Computed values

| compound | case | method | Bader charge of the reacting Mn atom at the transition state [e] |
|---|---|---|---|
| hydroxylated α-cristobalite SiO₂(101) with 4.9 single silanols per nm² | reaction O-Mn(iPr-amd)* + H2 → O-MnH* + HiPr-amd (co-reactant's ligand exchange; following O-H* + Mn(iPr-amd)2 → O-Mn(iPr-amd)* + HiPr-amd; the grafted Mn is bonded to one O and one OH of the surface; iPr-amd = N,N'-diisopropylacetamidinato), 1.63 nm² simulation cell | r²SCAN+rVV10 | 1.38 |